Calculated properties

With r²SCAN, we obtain for YOBr [P4/nmm, No. 129] a formation energy of -3.23 eV/atom.

Calculations on NaMg₂CdIn₂ [P4/mmm, No. 123] (pair: Cd In) with PET-MAD scaled to r2SCAN, in a cluster expansion on structures that the potential relaxed and DFT didn't yield a disordering temperature by a learned potential's cluster expansion, scaled to DFT of 359 K, a temperature of full disorder by a learned potential's cluster expansion, scaled to DFT of 2246 K, a share of antisites at 1000 K by a learned potential's cluster expansion, scaled to DFT of 51.7 % and an ordering energy by a learned potential's cluster expansion, scaled to DFT of 10 meV per atom.

Calculations on EuTh₂B₆C₃ [R-3m, No. 166] with r²SCAN yield a density of 7.99 g/cm³, an energy above competing phases of 33 meV/atom, a cohesive energy of 6.69 eV/atom and a states at Fermi level of 0.35 per eV per atom.

Calculations on CdIn₃Sb₄ [P-43m, No. 215] with r2SCAN+rVV10 yield a magnetic moment of 0.00 μB/atom.

With r²SCAN, we obtain for Sc₃CS₂ [R-3m, No. 166] a formation energy of -1.72 eV/atom.

With r²SCAN, we obtain for ZnP₄ [P4₁2₁2, No. 92] an electronic permittivity by r2SCAN of 13.10.

Calculations on NaTl2F3 [R3m] with r2SCAN, static, by perturbation theory yield a powder's static d of 4.61 pm/V and a largest static d for like polarisations of 6.56 pm/V.

Calculations on BaNb2V2O10 [R-3m] with r²SCAN (remark: the magnetic order is undecided) yield a magnetic moment of 0.13 μB/atom.